Compound & Symmetry & Case & Theory & Remark & Result \\
\hline
Ag3Hg2In3Te6Se2 & No. 1 & - & r²SCAN & - & volumetric mass density 6.295 g/cm^3; mean nearest-neighbor separation 2.716 Å; unit-cell edge length a 6.431 Å; b lattice parameter 6.446 Å; cell length c 12.68 Å; mean nearest-neighbour (NN) distance of tellurium for a coordination number of 4 2.811 Å \\
BiSb5Se9 & No. 157 & - & r2SCAN+D3(BJ) & - & direction-averaged hole mass m_h (harmonic mean) 0.347 m₀; mixing energy relative to Bi2Se3 and Sb2Se3 in the P-3m1 structure -0.535 meV per atom \\
MgNiO2 & No. 187 & - & GGA-PBEsol & - & DOS within ~0.4 eV of E_F 0.527 states/eV per atom; electron spin polarization in an energy window around E_F -19.54 %; maximum local spin moment 0.375 μ_B \\
MgZn2S3 (0 1 0) & No. 44 & 11.6 Å thin film & sX-LDA & - & ionization energy 7.20 eV \\
CaCoMnGe2 & No. 119 & - & GGA-PBEsol & without LO-TO splitting & highest phonon wavenumber at q = 0 (without LO–TO splitting) 302 cm^-1 \\
alpha-MoO3 & Pnma & Fe substituting for Mo, 6.25% Fe & EV93 & doubtful: the cells may differ in a second way, such as a distortion that only some of them made, so their differences needn't come from the stated change & total spin moment m_s of the cell 2 μ_B; maximum local spin moment 1.494 μ_B \\
Ti4Nb3Pt2 & No. 164 & - & r²SCAN & - & DOS within ~0.4 eV of E_F 0.676 states/eV per atom \\
CaYAuGe & F-43m & - & PET-OMAD-S (machine-learned potential) & - & lowest optical-branch frequency at the BZ center (negative for an imaginary mode) 68.33 cm^-1 \\